Calculated properties

r²SCAN+U ΔSCF, scaled to measurement predicts that Ba3Li4N6Si2 [C2/m, no. 12] has an estimated position of the lowest-energy 4f–5d absorption of trivalent cerium of 2.12 eV.

r²SCAN+rVV10 gives CrCs4Li4Mo3O16 [P-43m, no. 215] a volume of 20 Å³ per atom.

the study of a defect (r²SCAN, against HSE06's band edges) gives an interstitial H atom in Ba3SiTe5 [Pna2_1, no. 33] a defect formation energy (DFE) with EF at the center of the band gap, under defect-favoring growth conditions of 1.08 eV.

r2SCAN predicts that C10InN20Zn9 [P1, no. 1] has an E_f of -0.1 eV per atom.

r²SCANh gives Ga15AlHfSn7O40 [P1] a calculated Eg of 3.9 eV.

r2SCAN predicts that LiORb [Pnma, no. 62] has a net magnetization of 0.0 Bohr magnetons per atom.

r2SCAN predicts that Ti6Mo2N9 [Immm] has a B0 of 275 GPa.

r2SCAN gives GeHf3Si5 [F222, no. 22] a net magnetization of 0.0 Bohr magnetons per atom.